First-principles data

delta′-strontium metasilicate [P21/c] by r2SCAN => magnetic moment 0.00 μB per atom
triclinic K3V5O10 [P1] by PBE => magnetic moment 0.11 μB per atom
tetragonal HoClF2 [P42/mnm] by r2SCAN (remark: 4f moments left out) => magnetic moment 0.00 μB per atom
orthorhombic CdAl2GeN4 [Pmn21] by r2SCAN => magnetic moment 0.00 μB per atom
CsPd3Tl5 [P6/mmm] by r2SCAN => magnetic moment 0.00 μB per atom
orthorhombic Cs2TaO2N [Cmcm] by r2SCAN => magnetic moment 0.00 μB per atom
TaMoO4 [I41md] by HSE06 => magnetic moment 0.00 μB per atom
A-site-ordered perovskite YMn3Al4O12 by r2SCAN => magnetic moment 0.00 μB per atom